Simulation summary

La2MnO6 (space group C2/c)
functional: r²SCAN+U
lattice vibrational free energy at 50 K: 62 meV/atom
lattice vibrational free energy at 100 K: 60 meV/atom
lattice vibrational free energy at 200 K: 49 meV/atom
lattice vibrational free energy at 298 K: 29 meV/atom
lattice vibrational free energy at 600 K: -69 meV/atom
lattice vibrational free energy at 1000 K: -253 meV/atom

Al20Cr2La (space group Fd-3m)
functional: r²SCAN
lattice vibrational free energy at 50 K: 43 meV/atom
lattice vibrational free energy at 100 K: 41 meV/atom
lattice vibrational free energy at 200 K: 29 meV/atom
lattice vibrational free energy at 298 K: 7 meV/atom
lattice vibrational free energy at 600 K: -101 meV/atom
lattice vibrational free energy at 1000 K: -302 meV/atom

PdSO4 (palladous sulfate) (space group P4_2/m)
functional: r²SCAN
lattice vibrational free energy at 50 K: 93 meV/atom
lattice vibrational free energy at 100 K: 92 meV/atom
lattice vibrational free energy at 200 K: 83 meV/atom
lattice vibrational free energy at 298 K: 69 meV/atom
lattice vibrational free energy at 600 K: -6 meV/atom
lattice vibrational free energy at 1000 K: -156 meV/atom

B2 HfRh
functional: r²SCAN
lattice vibrational free energy at 50 K: 17 meV/atom
lattice vibrational free energy at 100 K: 9 meV/atom
lattice vibrational free energy at 200 K: -21 meV/atom
lattice vibrational free energy at 298 K: -63 meV/atom
lattice vibrational free energy at 600 K: -237 meV/atom
lattice vibrational free energy at 1000 K: -527 meV/atom